Simulation summary

SiOCH, modeled as methylated amorphous SiO2 with 2.8 Si-CH3 and 1.4 OH per nm², reaction [C2H3O2]* + RuCp2 → C5H5* + [C2H3O2]Ru(C5H5) (RuCp2 = bis(cyclopentadienyl)ruthenium) at a full inhibitor layer of acetic acid (bound by AcOH + OH* → C2H3O2* + H2O; 0.7 per nm²), 1.45 nm² cell, gas at 10 Pa by transition-state theory on rev-vdW-DF2//r2SCAN+rVV10 (remark: not checked against measurements; a higher saddle may lie on the way; from a constrained structure, not a true saddle; one patch of a glass that a learned potential made; the by-product is still bonded; the slab may have a lower form; with estimated vibrations) -> lg(r_net / s⁻¹) per site, competing pathways excluded, T = 150 °C -36.1, lg(r_net / s⁻¹) per site, competing pathways excluded, T = 250 °C -29.3, lg(r_net / s⁻¹) per site, competing pathways excluded, T = 350 °C -24.6